PBEsol+D3(BJ) predicts that K$_2$SBr$_3$Cl$_3$ (space group Fmm2) has an energy of mixing ΔE$_{mix}$ (reference states: K$_2$SCl$_6$ and K$_2$SBr$_6$, both in space group Fm-3m) of 6.999 meV per atom.